compound  space group  case  method  result
SnInAu  Cm, #8  +1% biaxial strain in the (001) plane  LDA  d_max from Au to its first coordination shell 2.882 Å; strain perpendicular to the (001) plane -1.229 %
Sn4AuPdSb4  C222, #21  -1.2% uniaxial strain along [010]  PBEsol  d_max from Au to its first coordination shell 2.911 Å; average lateral strain 0.360 %
Na4Au2SbAs  Amm2  +1.5% biaxial strain in the (100) plane  PBE  d_max from Au to its first coordination shell 2.954 Å; strain perpendicular to the (100) plane -1.131 %
SnAg2Au  Pmm2, #25  -1.6% biaxial strain in the (010) plane  PBEsol  d_max from Au to its first coordination shell 3.036 Å; strain perpendicular to the (010) plane 1.691 %
Sn2AuSb2  Aea2, #41  +1% biaxial strain in the (001) plane  PBEsol  d_max from Au to its first coordination shell 2.977 Å; strain perpendicular to the (001) plane -1.097 %
Au2P3  C2/m, #12  at 4.5 GPa  PBE  d_max from Au to its first coordination shell 2.336 Å; volumetric change -4.933 %
Sn3CuAu2  C2/m, #12  -1.2% biaxial strain in the (100) plane  r2SCAN  d_max from Au to its first coordination shell 2.904 Å; strain perpendicular to the (100) plane 1.212 %
Sn2ScAuO6  Pmm2, #25  -  PBEsol  d_max from Au to its first coordination shell 2.080 Å
Sn4Au2NiCo  P2/m, #10  +3% biaxial strain in the (100) plane  r2SCAN  d_max from Au to its first coordination shell 2.912 Å; strain perpendicular to the (100) plane -1.906 %
InAuO  Cmme  -  PBEsol  d_max from Au to its first coordination shell 2.014 Å
AuNi3  Imm2, #44  +1% biaxial strain in the (010) plane  PBEsol  d_max from Au to its first coordination shell 2.694 Å; strain perpendicular to the (010) plane -0.821 %
In4Au  C2/m, #12  -1% biaxial strain in the (100) plane  PBEsol  d_max from Au to its first coordination shell 2.806 Å; strain perpendicular to the (100) plane 1.127 %
α-AuO2F6  -  -1% uniaxial strain along [100]  r2SCAN+D3(BJ)  d_max from Au to its first coordination shell 1.920 Å; average lateral strain 0.295 %
AuLiO  Fddd, #70  -0.75% uniaxial strain along [100]  PBE  d_max from Au to its first coordination shell 2.096 Å; average lateral strain 0.397 %
AuCoSe4  P2_1/c, #14  +2% biaxial strain in the (001) plane  PBE  d_max from Au to its first coordination shell 3.055 Å; strain perpendicular to the (001) plane -1.449 %
Sn4PdAu3  P2/m, #10  -1% uniaxial strain along [100]  PBE  d_max from Au to its first coordination shell 2.975 Å; average lateral strain 0.306 %